Calculated properties

PBE+D3(BJ)+U run on orthorhombic EuSr (Cmmm), +4.5% shear strain between [010] and [001] finished: density of electronic states g(E) within roughly 0.4 eV on either side of the Fermi level = 1.080 states/eV per atom, largest local spin magnetic moment μ_spin = 6.838 μB
GGA-PBEsol run on tetragonal HfZrO4 (P4/mmm), on the lattice of ZrTiO4 finished: mean NN distance = 2.133 Å, mean Hf-site bond distance (CN = 8) = 2.131 Å